Computed values

Fe substituting for Ni (site 3 of 3) in NiCuAl3 (P3m1) (1 in 9) was studied in PBE, where its lattice constant a equals 4.098 Å, its lattice constant c equals 14.84 Å, its mean distance from the doped site to its 11 nearest neighbours equals 2.547 Å and its change in volume per atom equals 0.028 %. Within PBEsol, triclinic ordered In0.5Ga0.25Al0.25As0.5P0.5 (P1) is found to have a lattice constant a of 4.081 Å, a lattice constant b of 7.075 Å and a lattice constant c of 14.12 Å. Within PBE, rhombohedral gallium fluoride is found to have a lattice constant a of 5.096 Å and a lattice constant c of 13.38 Å. In experiments on it, a = 5, c = 12.97 Å (VF3 type). Pd substituting for Pt in PtCuAl3 (P3m1) (under +2% of biaxial strain in the (0001) plane, 1 in 9) was studied in PBE, where its lattice constant a equals 4.325 Å, its lattice constant c equals 5.036 Å, its mean distance from the doped site to its 11 nearest neighbours equals 2.693 Å and its change in volume per atom equals 0.004 %. Within PBE, Hg incorporated on the In sublattice (Hg_In) in orthorhombic ordered In0.5Al0.5As0.5Sb0.5 (Pmm2) (1 in 8) is found to have a lattice constant a of 4.271 Å, a lattice constant b of 4.408 Å, a lattice constant c of 6.284 Å, a mean distance from the doped site to its 4 nearest neighbours of 2.753 Å and a change in volume per atom of -0.270 %. Mg incorporated on the Ti sublattice (Mg_Ti) in orthorhombic titanium monosilicide (Cmmm) (1 in 16) was studied in r2SCAN, where its lattice constant a equals 3.693 Å, its lattice constant b equals 4.105 Å, its lattice constant c equals 3.819 Å, its mean distance from the doped site to its 12 nearest neighbours equals 2.766 Å and its change in volume per atom equals 0.343 %. hexagonal ScV2N2Br (P-6m2) was studied in PBE, where its lattice constant a equals 3.118 Å, its lattice constant c equals 9.373 Å, its density equals 5.362 g/cm³, its mean distance to the nearest neighbour equals 2.113 Å and its shortest distance between two atoms equals 1.997 Å. monoclinic MnPd4Zn (P21/m) was studied in PBE (remark: not the ground state), where its lattice constant a equals 5.434 Å, its lattice constant b equals 4.150 Å, its lattice constant c equals 7.972 Å, its density equals 10.10 g/cm³, its mean distance to the nearest neighbour equals 2.622 Å and its β of the conventional cell equals 92.37 °.